Simulation summary

| Crystal | Space group | Theory | Result |
|---|---|---|---|
| Co2 Mn1 W1 | P4/mmm | r²SCAN | average net Bader charge per W atom 0.30 e; average net Bader charge per Mn atom 0.57 e; average net Bader charge per Co atom -0.44 e |
| NpB2C | R-3m | r²SCAN | average net Bader charge per Np atom 1.70 e; average net Bader charge per B atom 0.34 e; average net Bader charge per C atom -2.37 e |
| Pt1 Ta2 Ti1 | Ama2 | r²SCAN | average net Bader charge per Ti atom 1.22 e; average net Bader charge per Ta atom 0.57 e; average net Bader charge per Pt atom -2.35 e |
| Ir3 Pt1 | P4/mmm | r²SCAN | average net Bader charge per Ir atom 0.04 e; average net Bader charge per Pt atom -0.13 e |
| La2Co15Cu2 | R-3m | r²SCAN | average net Bader charge per La atom 1.45 e; average net Bader charge per Co atom -0.18 e; average net Bader charge per Cu atom -0.13 e |
| SrLaSi4N7 | P63mc | r²SCAN | average net Bader charge per Sr atom 1.58 e; average net Bader charge per La atom 2.05 e; average net Bader charge per Si atom 3.12 e; average net Bader charge per N atom -2.30 e |
| Ba2In2As2P | C2/m | r2SCAN+rVV10 | average net Bader charge per Ba atom 1.36 e; average net Bader charge per In atom 0.54 e; average net Bader charge per As atom -1.19 e; average net Bader charge per P atom -1.41 e |
| Gd1 Ge2 Pd2 | I4/mmm | r²SCAN | average net Bader charge per Gd atom 1.66 e; average net Bader charge per Pd atom -0.61 e; average net Bader charge per Ge atom -0.22 e |
| RbK5Cl6 | C2/m | r2SCAN+rVV10 | average net Bader charge per Rb atom 0.84 e; average net Bader charge per K atom 0.85 e; average net Bader charge per Cl atom -0.85 e |
| F6 Pb1 Pd1 Rb1 | Imma | r²SCAN | average net Bader charge per Rb atom 0.93 e; average net Bader charge per Pb atom 1.62 e; average net Bader charge per Pd atom 1.59 e; average net Bader charge per F atom -0.69 e |
| Li5 Nb1 O5 | C2/m | r²SCAN | average net Bader charge per Li atom 0.89 e; average net Bader charge per Nb atom 2.86 e; average net Bader charge per O atom -1.47 e |
| Ca2 N3 Nb1 | C2/c | r²SCAN | average net Bader charge per Ca atom 1.45 e; average net Bader charge per Nb atom 2.30 e; average net Bader charge per N atom -1.73 e |
| Sc2PdAl | P4/mmm | r²SCAN | average net Bader charge per Sc atom 1.47 e; average net Bader charge per Pd atom -1.76 e; average net Bader charge per Al atom -1.17 e |
| Cl8 K1 Pu2 Sn1 | P2/m | r2SCAN+U | average net Bader charge per K atom 0.86 e; average net Bader charge per Pu atom 1.86 e; average net Bader charge per Sn atom 1.38 e; average net Bader charge per Cl atom -0.75 e |
| Ag1 La1 Pd1 Y1 | F$\bar{4}$3m | r²SCAN | average net Bader charge per La atom 1.36 e; average net Bader charge per Y atom 1.60 e; average net Bader charge per Pd atom -1.68 e; average net Bader charge per Ag atom -1.28 e |
| Fe2 Ni1 P2 Ru1 | Pmc2$_{1}$ | r²SCAN | average net Bader charge per Fe atom 0.46 e; average net Bader charge per Ni atom 0.07 e; average net Bader charge per Ru atom 0.09 e; average net Bader charge per P atom -0.54 e |
| Cu1 Ga2 Na1 Se4 | I$\bar{4}$ | r²SCAN | average net Bader charge per Na atom 0.83 e; average net Bader charge per Cu atom 0.45 e; average net Bader charge per Ga atom 1.08 e; average net Bader charge per Se atom -0.86 e |
| half-Heusler TiPtSn | - | r²SCAN | average net Bader charge per Ti atom 1.54 e; average net Bader charge per Pt atom -1.91 e; average net Bader charge per Sn atom 0.37 e |
| La4 Mn1 Zn1 | C2/m | r²SCAN | average net Bader charge per La atom 0.62 e; average net Bader charge per Mn atom -0.94 e; average net Bader charge per Zn atom -1.56 e |
| Ag2 Ca1 Mg3 | P6/mmm | r²SCAN | average net Bader charge per Ca atom 1.40 e; average net Bader charge per Mg atom 1.20 e; average net Bader charge per Ag atom -2.50 e |
| MnFe2SnC | C2/m | r²SCAN | average net Bader charge per Mn atom 0.71 e; average net Bader charge per Fe atom 0.49 e; average net Bader charge per Sn atom -0.17 e; average net Bader charge per C atom -1.52 e |
| Ga2 Pd3 Sr3 | Pnma | r²SCAN | average net Bader charge per Sr atom 1.33 e; average net Bader charge per Pd atom -1.24 e; average net Bader charge per Ga atom -0.14 e |
| IrPdZnIn | F-43m | r²SCAN | average net Bader charge per Ir atom -0.98 e; average net Bader charge per Pd atom -0.40 e; average net Bader charge per Zn atom 0.55 e; average net Bader charge per In atom 0.83 e |
| Ca4FeO5 | C2/m | r2SCAN+U | average net Bader charge per Ca atom 1.52 e; average net Bader charge per Fe atom 1.36 e; average net Bader charge per O atom -1.49 e |